Computed values

## Mg6Tl2N (space group Fm-3m)
PET-OMAD-S (machine-learned potential) results
bulk modulus: 50 GPa

## VMo4 (space group R-3m)
DFT (PBEsol) results
bulk modulus: 266 GPa

## LiLuAg2P2 (space group P-3m1)
MACE-MPA-0 (machine-learned potential) results
bulk modulus: 92 GPa

## B4P2AsSb (space group R3m)
DFT (PBEsol) results
bulk modulus: 141 GPa

## NbMo5 (space group Cmmm)
SevenNet-l3i5 (machine-learned potential) results
bulk modulus: 249 GPa

## Ti2PtAgAl2 (space group P-6m2)
DFT (PBEsol) results
bulk modulus: 148 GPa

## LiHfPdAl (space group F-43m)
DFT (PBEsol) results
bulk modulus: 128 GPa

## HgMg3Se3Te (space group P3m1)
DFT (PBEsol) results
bulk modulus: 44 GPa

## ZrNi4Au (space group F-43m)
HISS results
bulk modulus: 206 GPa

## BaPt3B2 (space group P6/mmm)
PET-MAD-S 1.6 (machine-learned potential) results
bulk modulus: 167 GPa

## ScAsO4 (scandium arsenate) (space group P21/c)
DFT (PBEsol) results
bulk modulus: 197 GPa

## CaLaZnIn (space group F-43m)
DFT (PBEsol) results
bulk modulus: 47 GPa

## Mg4Pt3AuSb4 (space group P-43m)
DFT (PBEsol) results
bulk modulus: 95 GPa

## MgZnSn2As4 (space group I-4)
PET-OMat-S (machine-learned potential) results
bulk modulus: 49 GPa

## MgScPdIn (space group F-43m)
PET-MAD-S 1.6 (machine-learned potential) results
bulk modulus: 79 GPa

## MgScTa (space group I4mm)
DFT (PBEsol) results
bulk modulus: 76 GPa

## KNaCu2TeSe (space group C2/m)
DFT (PBEsol) results
bulk modulus: 38 GPa

## CoCuAl (space group I4mm)
PET-OMat-S (machine-learned potential) results
bulk modulus: 152 GPa

## Ba2CuZnGa2 (space group P-6m2)
DFT (PBEsol) results
bulk modulus: 40 GPa

## Cd3ZnSTe3 (space group R3m)
PET-OMat-S+D3(BJ) (machine-learned potential) results
bulk modulus: 45 GPa

## ZrTi3Si2Ge2 (space group Pm)
SevenNet-0 (machine-learned potential) results
bulk modulus: 120 GPa

## RhIr2Al4 (space group R-3m)
DFT (PBEsol) results
bulk modulus: 189 GPa

## In2Ga2AlAs2Sb3 (space group Cm)
DFT (PBEsol) results
bulk modulus: 53 GPa

## Ag2PbGeCl6 (space group R3)
MACE-MPA-0 (machine-learned potential) results
bulk modulus: 13 GPa